Q: What does mBEEF give for Sr5Mg (space group P-62m) (remark: doubtful: the average over energy may be far from the value at the Fermi level itself, and can even change the other way)?
A: The density of states within about 0.2 eV of the Fermi level is 0.936 states/eV per atom.

Q: What does LAK give for YNiB2 (space group Amm2, #38) (cell parameters taken from YNiC2)?
A: The density of states within about 0.2 eV of the Fermi level is 0.599 states/eV per atom and the mean Fermi velocity is 2.743 10⁵ m/s.

Q: What does SCAN give for ZrGaAl2 (space group I4/mmm, #139)?
A: The density of states within about 0.2 eV of the Fermi level is 0.295 states/eV per atom and the mean Fermi velocity is 7.099 10⁵ m/s.

Q: What does LDA give for Cu2CdSnSeTe3 (space group Cm, #8) (under uniaxial strain of +3% in the [010] direction)?
A: The density of states within about 0.2 eV of the Fermi level is 0.046 states/eV per atom, the energy relative to the unstrained cell is 4.722 meV/atom and the uniaxial stress, positive in tension is 1.831 GPa.

Task: estimate the r2SCAN+SOC result for WC-type zirconium monosulfide (+1% equibiaxial strain in (10-10)).
Answer: density of states within about 0.2 eV of the Fermi level 0.077 states/eV per atom, energy relative to the unstrained cell 2.990 meV/atom and mean in-plane stress, positive in tension 2.724 GPa

Q: What does LDA+SOC give for Ti5Si (space group R32, #155)?
A: The density of states within about 0.2 eV of the Fermi level is 0.996 states/eV per atom.

Q: What does LDA give for Nb4N5 (space group I4/m, #87) (+0.8% equibiaxial strain in (001))?
A: The density of states within about 0.2 eV of the Fermi level is 0.234 states/eV per atom.

Q: What does BEEF-vdW give for KMnSe2 (space group I-4m2, #119)?
A: The density of states within about 0.2 eV of the Fermi level is 0.449 states/eV per atom, the mean Fermi velocity is 3.205 10⁵ m/s, the spin polarisation near the Fermi level is 100 % and the largest spin moment on one atom is 3.873 μB.

Q: What does rVV10 give for TiSn2Se6 (space group P-31m, #162) (cell parameters taken from TiSn2S6)?
A: The density of states within about 0.2 eV of the Fermi level is 0.463 states/eV per atom.

Task: estimate the LDA result for Al5N2As3 (space group Imm2, #44).
Answer: density of states within about 0.2 eV of the Fermi level 0.054 states/eV per atom

Task: estimate the r2SCAN result for RuPt2Al4 (space group R-3m, #166) (uniaxial [0001] strain of +2%, laterally clamped).
Answer: density of states within about 0.2 eV of the Fermi level 0.247 states/eV per atom, energy relative to the unstrained cell 5.430 meV/atom and uniaxial stress, positive in tension 5.638 GPa

Q: What does r2SCAN give for Sr2Ge3Al (space group P-6m2) (remark: doubtful)?
A: The density of states within about 0.2 eV of the Fermi level is 0.408 states/eV per atom.

Q: What does PBEsol give for HfW2C3 (space group P-3m1, #164)?
A: The density of states within about 0.2 eV of the Fermi level is 0.441 states/eV per atom, the shear modulus (Hill average) is 189.6 GPa, the Young's modulus (Hill average) is 479.9 GPa, the elastic constant C11 is 593.1 GPa, the elastic constant C12 is 174.6 GPa and the elastic constant C13 is 251.0 GPa.

Q: What does PBEsol give for W2TiSi2C5 (space group R3m, #160) (under uniaxial strain of +1% in the [0001] direction)?
A: The density of states within about 0.2 eV of the Fermi level is 0.357 states/eV per atom, the energy relative to the unstrained cell is 1.208 meV/atom and the uniaxial stress, positive in tension is 3.437 GPa.

Q: What does HSE06 give for YMg3 (space group P63/mmc, #194) (cell parameters taken from YAl3)?
A: The density of states within about 0.2 eV of the Fermi level is 0.504 states/eV per atom.

Task: estimate the PBEsol result for ZrIn3 (space group I4/mmm, #139) (-1.2% equibiaxial strain in (001)).
Answer: density of states within about 0.2 eV of the Fermi level 0.328 states/eV per atom, mean Fermi velocity 6.706 10⁵ m/s, energy relative to the unstrained cell 3.995 meV/atom and mean in-plane stress, positive in tension -2.590 GPa

Q: What does PBEsol give for NbPt2 (space group Immm, #71)?
A: The density of states within about 0.2 eV of the Fermi level is 0.531 states/eV per atom and the mean Fermi velocity is 6.276 10⁵ m/s.

Task: estimate the LDA result for Ti3Ni2Au3 (space group P-62m).
Answer: density of states within about 0.2 eV of the Fermi level 0.853 states/eV per atom

Task: estimate the WC result for CaInAlGe2 (space group P3m1, #156) (cell parameters taken from SrInAlGe2).
Answer: density of states within about 0.2 eV of the Fermi level 0.125 states/eV per atom

Task: estimate the MS-PBEl result for Cu2CdPbS2Se2 (space group C2, #5).
Answer: density of states within about 0.2 eV of the Fermi level 0.217 states/eV per atom

Q: What does PBEsol give for Sr2Au2CoO2S2 (space group I4/mmm, #139)?
A: The density of states within about 0.2 eV of the Fermi level is 0.421 states/eV per atom, the spin polarisation near the Fermi level is -79.69 % and the largest spin moment on one atom is 1.945 μB.

Task: estimate the LDA result for La2AgSi3 (space group P-6m2, #187).
Answer: density of states within about 0.2 eV of the Fermi level 0.597 states/eV per atom

Q: What does PBEsol give for ZnVN2 (space group R-3m)?
A: The density of states within about 0.2 eV of the Fermi level is 0.598 states/eV per atom, the mean Fermi velocity is 2.848 10⁵ m/s, the shear modulus (Hill average) is 84.82 GPa, the Young's modulus (Hill average) is 228.7 GPa, the elastic constant C11 is 444.8 GPa and the elastic constant C12 is 149.5 GPa.

Task: estimate the LDA result for HfSnSe2Te2 (space group C2/m, #12) (+2% equibiaxial strain in (100), other strain components zero).
Answer: density of states within about 0.2 eV of the Fermi level 0.501 states/eV per atom